Simulation summary

formula & symmetry & case & theory & remark & result \\
\hline
WMoSi4 & - & (100) film, about 9 Å thick ({110} on the underlying tetragonal axes), with Ta for the outermost Mo & GGA-PBEsol & - & work function 4.2 eV \\
Cd2AsCl & P3m1 & - & GGA-PBEsol & - & volume 29 Å³/atom \\
Ga$_3$Al$_3$N$_5$P & P3m1 & Mg dopant on an Al site (site 2 of 3), 1 in 9 & optB88-vdW & doubtful: the cell isn't fully relaxed & density of states within about 0.4 eV of the Fermi level 0.038 states/eV per atom \\
Hf$_3$Fe$_3$PbGe$_2$ & P-62m & - & GGA-PBEsol & - & volume 16 Å³/atom \\